Ba3Au3Zn in Imm2, neutral Zn vacancy; r²SCAN; ΔM_tot per vacancy 0.00 μB
L12 Co3Ti; PBEsol (remark: the magnetic order is undecided); max. atomic moment 0.25 μB; μ_0M_s 0.17 T; absolute spin polarisation at the Fermi level 33 %; energy of the lowest non-ferromagnetic order relative to the ferromagnetic state 1 meV per magnetic atom
wurtzite-derived zinc silicon nitride; r²SCAN+U, scaled to measurement; r²SCAN+U emission energy Eem of Mn²⁺ 2.17 eV
SrAu2Zn9 in I41/amd, (110) surface; r²SCAN; WF 3.54 eV